DFT results

formula, symmetry, theory, wavelength of the dip in R(λ) [nm], reflectance at the local minimum of the reflection spectrum [%]
MgNi2Y, Amm2, DFT (r2SCAN), 460, 51
C6Ta5Zr, C2/m, DFT (r2SCAN), 420, 26
MoNbTiZn, P4mm, DFT (r2SCAN), 530, 53
ScRuAl, I4mm, DFT (r2SCAN), 420, 42
MgS6Sc5, C2/m, DFT (r2SCAN), 430, 2
Be22Tc, Fd-3m, DFT (r2SCAN), 600, 51
La6Ir2SeS3, C2/m, r²SCAN+rVV10, 670, 19
ErFe2Si2, I4/mmm, DFT (r2SCAN), 430, 38